Crystal & Space group & System & Functional & DOS near EF (about ±0.4 eV) [states/eV per atom] \\
\hline
Ti8N4O & #115 & neutral nitrogen self-interstitial, simulation box of 26 atoms & TM & 0.554 \\